Calculated properties

[PBEsol] beta-Ga2O3 (C2/m), Cu migration by the interstitial mechanism, path: the lowest for long-range travel along one line, charge +2 (remark: not checked against measurements): migration barrier = 0.20 eV
[r2SCAN] cubic RuAl (Pm-3m, no. 221), vacancy-mediated migration of Co, Ru-site substitutional–vacancy pair, vacancy also on the Ru site (remark: not checked against measurements; an upper bound; activation energies built on it missed their lab check): migration barrier (in all three dimensions) = 2.14 eV, top of the highest hop in which the guest moves (above the lowest guest-vacancy pair) = 1.82 eV
[PBEsol] surface Si vacancy on Sc/Si-terminated ScSi(010) (CrB structure), ideal bulk truncation, energetically most favorable termination (remark: the same calculation in r2SCAN missed its lab check on pure metals' adatoms; uses lower magnetic states in which it wasn't relaxed): migration barrier (along [001]) = 2.80 eV, activation energy of diffusion, formation plus migration (along [001], stoichiometric crystal at 300 °C) = 4.82 eV, migration barrier (across [001]) = 3.42 eV, activation energy of diffusion, formation plus migration (across [001], stoichiometric crystal at 300 °C) = 5.43 eV
[r²SCAN+rVV10] diffusion of the Sc vacancy along the coincidence interface of Al3Sc(111) with two sheets of graphene, matched at 3:16 surface cells, rotated by 30°, graphene strained by 1.8% and 1.8% (remark: the same calculation in r2SCAN missed its lab check; an idealized interface): migration barrier (along [10-1]) = 1.67 eV, migration barrier (along [-12-1]) = 1.67 eV, migration barrier in the easiest direction minus the bulk's = -2.22 eV, migration barrier in the easiest direction minus the bulk's, plus the segregation energy = -2.22 eV
[RPBE] cubic PtAl (P2_13, no. 198), Va_Al defect (remark: the same calculation in r2SCAN missed its lab check on diffusion in compounds): migration barrier = 0.98 eV, activation energy of diffusion, formation plus migration (stoichiometric crystal at 300 °C) = 2.45 eV
[r2SCAN] cubic TaC (Fm-3m, no. 225), Cu interstitial migration (remark: not checked against measurements): migration barrier (in all three dimensions) = 2.39 eV, solution energy at the highest saddle (against bulk Cu) = 8.71 eV
[PBEsol] diffusion of the Cu self-interstitial along the metastable form of the coincidence interface of Al-terminated θ-CuAl2(001) with Ta-terminated WC-type TaN(0001), surface cell ratio 3:15, misorientation 15°, ε1 = 0.1% and ε2 = -3.7% in TaN (remark: the same calculation in r2SCAN missed its lab check; an idealized interface; may depend on the cell's width; the clean interface may be only metastable): migration barrier (along [010]) = 0.66 eV, migration barrier (along [-100]) = 0.66 eV, migration barrier in the easiest direction minus the bulk's = -0.01 eV, migration barrier in the easiest direction minus the bulk's, plus the segregation energy = -1.07 eV
[r2SCAN] cubic NiAl (Pm-3m, no. 221), vacancy-mediated migration of Zn, Al-site substitutional–vacancy pair, vacancy also on the Al site (remark: not checked against measurements; an upper bound; activation energies built on it missed their lab check): migration barrier (in all three dimensions) = 2.15 eV, top of the highest hop in which the guest moves (above the lowest guest-vacancy pair) = 1.91 eV
[PBEsol] α-GaN, H interstitial migration, path: the lowest for long-range travel within one plane, charge +1 (remark: not checked against measurements): migration barrier = 0.80 eV
[r2SCAN] orthorhombic Cu3Al (Pmmn, no. 59), paired Cu and Al vacancies, a < b setting (remark: this method missed its lab check on diffusion in compounds; its lowest form is 2 × Cu vacancy plus Cu on Al's site; a lower path may exist): migration barrier (along a) = 1.04 eV, activation energy of diffusion, formation plus migration (along a, stoichiometric crystal at 300 °C) = 3.35 eV, migration barrier counted from the lowest metastable state on its path (along a) = 0.81 eV, saddle-point energy relative to the unreconstructed defect (along a) = 0.89 eV, migration barrier (along b) = 1.05 eV, activation energy of diffusion, formation plus migration (along b, stoichiometric crystal at 300 °C) = 3.36 eV
[r2SCAN] tetragonal Ta2Si (I4/mcm, no. 140), Va_Ta defect (remark: this method missed its lab check on diffusion in compounds): migration barrier (in the basal plane) = 3.07 eV, activation energy of diffusion, formation plus migration (in the basal plane, stoichiometric crystal at 300 °C) = 5.81 eV, migration barrier (along c) = 3.07 eV, activation energy of diffusion, formation plus migration (along c, stoichiometric crystal at 300 °C) = 5.81 eV
[PBEsol on r²SCAN geometries] hexagonal Ti5Si3 (P6_3/mcm, no. 193), Au interstitial migration (remark: not checked against measurements): migration barrier (along [001]) = 0.62 eV, upper bound on the migration barrier (in all three dimensions) = 3.64 eV, solution energy at the highest saddle (against bulk Au) = 1.76 eV, energy of the true interstitial above the lowest form, where it takes a host atom's site = 0.48 eV, migration barrier as a true interstitial, never resting on a host atom's site = 0.15 eV
[optB86b-vdW on r²SCAN geometries] Hf (P63/mmc), W migration by the vacancy mechanism, on Hf's site, paired with a vacancy of Hf (remark: not checked against measurements): migration barrier (within the (001) plane) = 0.83 eV, upper bound on the migration barrier (in all three dimensions) = 0.97 eV, top of the highest hop in which the guest moves (above the lowest guest-vacancy pair) = 0.83 eV, solute-vacancy binding energy (positive if they attract) = 0.13 eV
[r2SCAN] W (Im-3m), Mo migration by the vacancy mechanism, on W's site, paired with a vacancy of W (remark: not checked against measurements): migration barrier (in all three dimensions) = 1.87 eV, top of the highest hop in which the guest moves (above the lowest guest-vacancy pair) = 1.65 eV, solute-vacancy binding energy (positive if they attract) = 0.02 eV
[r2SCAN] cubic RuTi (Pm-3m, no. 221), vacancy-mediated migration of Al, Ti-site substitutional–vacancy pair, vacancy also on the Ti site (remark: not checked against measurements; an upper bound; activation energies built on it missed their lab check): migration barrier (in all three dimensions) = 2.71 eV, top of the highest hop in which the guest moves (above the lowest guest-vacancy pair) = 2.34 eV
[PBEsol] diffusion of the As interstitial or interstitialcy along the Σ5 (310)[001] symmetric tilt grain boundary in diamond-cubic Si, charge state 0 (remark: not checked against measurements): migration barrier (along [001]) = 0.56 eV, migration barrier (along [1-30]) = 0.72 eV, migration barrier in the easiest direction minus the bulk's = 0.31 eV, migration barrier in the easiest direction minus the bulk's, plus the segregation energy = -0.99 eV
[PBEsol] diffusion of the W self-interstitial in bulk tetragonal WSi2 (remark: the same calculation in r2SCAN missed its lab check; a path might leave an antisite behind): migration barrier = 1.58 eV
[r2SCAN] diffusion of the Sc self-interstitial along the Σ5 (310)[001] symmetric tilt grain boundary in L12 Al3Sc (remark: not checked against measurements; the defect's lowest form includes an antisite, and might come apart; a path might leave an antisite behind): migration barrier (along [001]) = 1.84 eV, migration barrier (along [1-30]) = 3.00 eV, migration barrier in the easiest direction minus the bulk's = 1.04 eV, migration barrier in the easiest direction minus the bulk's, plus the segregation energy = -2.17 eV
[HSE06] diffusion of the O self-interstitial along the (110) twin boundary in monoclinic ZrO2, charge -2 (remark: not checked against measurements; no finite-size charge correction; the two grains differ in potential): migration barrier (along [001]) = 0.44 eV, migration barrier (in the plane, perpendicular to [001]) = 0.96 eV, migration barrier in the easiest direction minus the bulk's = 0.22 eV
[RPBE] rock-salt TiN (Fm-3m), Pt migration by the vacancy mechanism, path: the lowest for long-range travel, on Ti's site, paired with a vacancy of Ti (remark: not checked against measurements): migration barrier = 3.38 eV, migration volume (positive if pressure raises the barrier) = 6.8 Å³, slope of the migration barrier with tensile biaxial strain in the (001) plane (minimum over orientations) = -274 meV/%, slope of the migration barrier with tensile biaxial strain in the (001) plane (maximum over orientations) = -120 meV/%, slope of the migration barrier with tensile strain under uniaxial stress along [100] (minimum over orientations) = -112 meV/%, slope of the migration barrier with tensile strain under uniaxial stress along [100] (maximum over orientations) = 14 meV/%
[PBEsol] 3C-SiC, migration of the Ge_Si–Va_Si pair, path: the lowest for long-range travel, charge 0 (remark: not checked against measurements): migration barrier = 5.38 eV, migration volume (positive if pressure raises the barrier) = 10.3 Å³, slope of the migration barrier with tensile biaxial strain in the (001) plane (minimum over orientations) = -319 meV/%, slope of the migration barrier with tensile biaxial strain in the (001) plane (maximum over orientations) = 75 meV/%, slope of the migration barrier with tensile strain under uniaxial stress along [110] (minimum over orientations) = -170 meV/%, slope of the migration barrier with tensile strain under uniaxial stress along [110] (maximum over orientations) = 87 meV/%
[r2SCAN] hcp Ru (P63/mmc), O migration by the interstitial mechanism, path: the lowest for long-range travel along one line: migration barrier = 1.13 eV
[RPBE on r²SCAN geometries] cubic WN (Pm-3m, no. 221), Si interstitial migration (remark: not checked against measurements; a structure wasn't relaxed in its final electronic state): migration barrier (in all three dimensions) = 6.47 eV, solution energy at the highest saddle (against bulk Si) = 6.25 eV
[PBEsol] zircon-type HfSiO4, W interstitial migration, path: the lowest for long-range travel along one line, charge +2 (remark: not checked against measurements): migration barrier = 1.05 eV, migration volume (positive if pressure raises the barrier) = 2.9 Å³